Q: What does r2SCAN+rVV10 give for the Co interstitial in rhombohedral MoS₂?
A: The d_min(Co–S), q = +1 is 2.27 Å and the d_min(Co–S), q = 0 is 2.09 Å.